Simulation summary

| crystal | space group | case | method | remark | result |
|---|---|---|---|---|---|
| Rb2MgCdF6 | Fm-3m | - | DFT-HSE06 | doubtful: two programs disagree under PBEsol | harmonic average of the effective mass of holes over crystal directions 7.236 m₀ |
| In3GaSe3S | R3m | +2.4% shear strain between [11-20] and [0001] | r2SCAN+D3(BJ) | - | harmonic average of the effective mass of holes over crystal directions 0.266 m₀; strain energy 0.443 meV per atom; shear component of the stress tensor 0.225 GPa |
| Al3P2As | P3m1, #156 | - | r2SCAN+D3(BJ) | - | harmonic average of the effective mass of holes over crystal directions 0.335 m₀ |
| C22H12S4 | P-1, #2 | - | MS0 | doubtful | harmonic average of the effective mass of holes over crystal directions 4.013 m₀ |
| MgSr2BaSb2O | I4mm, #107 | - | DFT-PBEsol | doubtful | harmonic average of the effective mass of holes over crystal directions 0.328 m₀ |
| ilmenite-type magnesium metagermanate | - | -0.5% uniaxial strain along [1-100] | DFT-r2SCAN | doubtful | harmonic average of the effective mass of holes over crystal directions 1.800 m₀ |
| Cd2Pb2SSe3 | Cm, #8 | at 4.5 GPa | WC | - | harmonic average of the effective mass of holes over crystal directions 0.421 m₀ |
| carbon bisulfide (CS2) | Cmce, #64 | at 3 GPa | PBEsol+D3 | - | harmonic average of the effective mass of holes over crystal directions 0.783 m₀ |
| In2CS | I-42d, #122 | - | DFT-r2SCAN | - | harmonic average of the effective mass of holes over crystal directions 0.215 m₀; isotropic shear modulus μ (Hill approximation) 39.74 GPa; VRH-averaged elastic modulus E 103.4 GPa; C11 121.7 GPa; C12 69.37 GPa |
| Ac2SeTeF2 | P-3m1, #164 | - | TASK | - | harmonic average of the effective mass of holes over crystal directions 0.608 m₀ |
| Ti2ZrSrO7 | C2, #5 | - | r2SCAN-L | doubtful | harmonic average of the effective mass of holes over crystal directions 3.302 m₀ |
| PbSrH2O2ClBr | P3m1, #156 | +1.6% uniaxial strain along [11-20], other dimensions held | DFT-r2SCAN | - | harmonic average of the effective mass of holes over crystal directions 1.844 m₀; strain energy 0.736 meV per atom; uniaxial stress (+ tensile, − compressive) 0.996 GPa |
| CSe2 | P42/mnm | at 3 GPa | HSE06+D3 | doubtful | harmonic average of the effective mass of holes over crystal directions 0.541 m₀ |
| Pb5CdS3Te3 | P3m1 | - | WC | doubtful: the gap is so narrow that the bands may be inverted | harmonic average of the effective mass of holes over crystal directions 0.226 m₀ |
| CuPtPS2 | Cmc21, #36 | - | MS2 | doubtful: the gap is so narrow that the bands may be inverted | harmonic average of the effective mass of holes over crystal directions 0.493 m₀ |
| Ca3SnF2 | Cmcm | at 1.5 GPa | DFT-PBEsol | doubtful | harmonic average of the effective mass of holes over crystal directions 0.963 m₀ |
| LaCN2Cl | P21/m | - | revTPSS | doubtful | harmonic average of the effective mass of holes over crystal directions 3.076 m₀ |
| carbon dioxide (CO2) | Pbcn, #60 | - | DFT-r2SCAN | doubtful | harmonic average of the effective mass of holes over crystal directions 3.703 m₀ |
| Pb7Se6Te | C2/m, #12 | - | DFT (LDA) | doubtful: the gap is so narrow that the bands may be inverted | harmonic average of the effective mass of holes over crystal directions 0.111 m₀ |
| VCu2NaS4 | P-42m, #111 | +2.4% uniaxial strain along [110], other dimensions held | DFT-PBEsol | doubtful | harmonic average of the effective mass of holes over crystal directions 0.812 m₀ |
| AgScCs2H6 | Fm-3m, #225 | - | DFT-r2SCAN | doubtful | harmonic average of the effective mass of holes over crystal directions 1.124 m₀ |
| AlGa2P3 | Cm, #8 | +2% biaxial strain in the (010) plane | WC | - | harmonic average of the effective mass of holes over crystal directions 0.289 m₀ |
| In2AlP3 | Imm2 | on the lattice of In2AlAs3 | DFT-PBEsol | - | harmonic average of the effective mass of holes over crystal directions 0.141 m₀ |
| AsS2 | C2/m, #12 | +1% uniaxial strain along [010] | rev-vdW-DF2 | doubtful: the cell may not be fully relaxed | harmonic average of the effective mass of holes over crystal directions 0.425 m₀; strain energy 0.612 meV per atom |
| C3H6MoN2O6 | P21/m | at 1.5 GPa | rVV10 | doubtful | harmonic average of the effective mass of holes over crystal directions 4.893 m₀ |
| Sc2CdCs4Cl12 | R-3m, #166 | +2.25% shear strain between [11-20] and [1-100] | DFT-r2SCAN | doubtful | harmonic average of the effective mass of holes over crystal directions 1.836 m₀ |
| chalcostibite copper antimony disulphide | - | at 4.5 GPa | DFT-r2SCAN | - | harmonic average of the effective mass of holes over crystal directions 2.859 m₀ |
| C22H24S2 | P-1, #2 | - | SOGGA | doubtful | harmonic average of the effective mass of holes over crystal directions 4.462 m₀ |
| C22H2F10O2Se3 | P-1, #2 | - | PBEsol+D3(BJ) | - | harmonic average of the effective mass of holes over crystal directions 7.906 m₀ |
| Ba2SrZr2HfO9 | P-3m1 | - | mTASK | doubtful | harmonic average of the effective mass of holes over crystal directions 1.287 m₀ |
| Sr4ZnCdSi4O2S12 | P-4 | +2% uniaxial strain along [100] | DFT-PBEsol | doubtful | harmonic average of the effective mass of holes over crystal directions 1.201 m₀ |
| C16H11ClO | P1, #1 | +0.75% uniaxial strain along [010] | rVV10 | - | harmonic average of the effective mass of holes over crystal directions 2.645 m₀; strain energy 0.010 meV per atom; uniaxial stress (+ tensile, − compressive) 0.063 GPa |